Simulation summary

Q: What does ωB97M-V/SMD//B3LYP-D4 give for the Y–O bond-breaking reaction between OH⁻ and Y(OH)₂(H₂O)-OSi(OH)₃ (yttrium silicate in the cluster approximation) under aqueous conditions (hydrolysis reaction, 3 additional explicit waters, etchant concentration 1 mol/L) (remark: this method missed its lab check; includes the metal's uptake of water; the metal may hold too few waters; forms with a further bridge, which can be much lower, were left out)?
A: The E_elec(RC) rel. to isolated reactants is -143.3 kJ mol⁻¹, the ΔE_elec(TS, Y–O cleavage) vs. separated reactants is -106.7 kJ mol⁻¹ and the electronic energy of the post-reaction complex with respect to the separated reactants is -109.1 kJ mol⁻¹.

Task: estimate the a collision-limit estimate on ωB97M(2)//PBE0-D3(BJ) result for the gas-phase reaction Hf(NMe2)3(OEt) → Hf(NMe2)3 + OEt (remark: not checked against measurements).
Answer: upper-limit estimate of log10(k∞ / s⁻¹) at T = 200 °C -37.2, upper-limit estimate of log10(k∞ / s⁻¹) at T = 300 °C -27.4 and upper-limit estimate of log10(k∞ / s⁻¹) at T = 400 °C -20.4

Task: estimate the HSE06 on r2SCAN geometries result for an In atom (bonded to 5 O; 3.24 Å from the defect) at interstitial H (charge -1; as H on metal; nearest metals Zn at 1.8 Å, In at 1.9 Å, Zn at 2.7 Å, Ga at 2.7 Å and In at 2.8 Å) in low-density a-InGaZnO₄ (ρ = 5.24 g/cm³) (remark: such values missed their lab check, which had only other elements; a learned potential made the glass; usually not the lowest form at this charge; includes a lasting rearrangement of the glass).
Answer: ¹¹⁵In NQCC (C_Q) 234 MHz

Q: What does ωB97M-V//ωB97X-D3(BJ) give for the gas-phase ligand exchange Pt(acac)2 + AlCl3 → Pt(acac)Cl + Al(acac)Cl2 (acac: acetylacetonate) (remark: not checked against measurements)?
A: The enthalpy barrier at 298 K with respect to the free reactants on the singlet potential energy surface is 8.9 kJ mol⁻¹.